At the DFT (PBEsol) level, cubic KAu2 [Fd-3m] shows a bulk modulus of 71 GPa.
According to DFT (r2SCAN), BeW6O12 [P1] has a bulk modulus of 134 GPa.